First-principles data

Compound  Symmetry  System  Functional  Remark  Result
α-cristobalite SiO2(101) surface with 4.9 F atoms per nm²  -  surface O atom (bonded to Si, and to O of the adsorbate; 2.5 Å below the adsorbate-free surface's top heavy atom) beside adsorbed atomic O, coverage 0.61 per nm²  r2SCAN+rVV10  a bond of the surface opens  d(O–Si) 1.66 Å; d(O_surf–O_ads) 1.49 Å
Si(100)-(2×1), with one H on each dimer atom  -  O atom (bonded to 2 Si of the surface) of reacted MoO2Cl2 (split into Cl2HMoO (with H from the slab, on Si) and O (on Si)), coverage 0.85 per nm²  r2SCAN+rVV10  other products may be lower  adsorbate–surface O–Si bond length 1.65 Å; height z (z = 0 at the top heavy atom of the adsorbate-free surface) 0.6 Å
beta-Si3N4  P63/m  O on N's site next to Si on N's site, charge -1, C1 symmetry  r²SCAN  -  minimum O-Si bond distance at the defect site 1.596 Å; net integrated spin magnetization 1 μB